DFT results

β-N₄Si₃, La_{Si}; r²SCAN; distance between La and its nearest neighbor N in the 0 charge state 2.28 Å; distance of the La atom from the lattice site, charge 0 2.21 Å; distance between La and its nearest neighbor N in the -1 charge state 2.27 Å; distance of the La atom from the lattice site, charge -1 2.19 Å
cubic BN, La_{B}; r²SCAN; distance between La and its nearest neighbor N in the +2 charge state 1.87 Å; distance of the La atom from the lattice site, charge +2 0.32 Å; distance between La and its nearest neighbor N in the +1 charge state 1.95 Å; distance of the La atom from the lattice site, charge +1 0.19 Å; distance between La and its nearest neighbor N in the 0 charge state 2.02 Å; distance of the La atom from the lattice site, charge 0 0.02 Å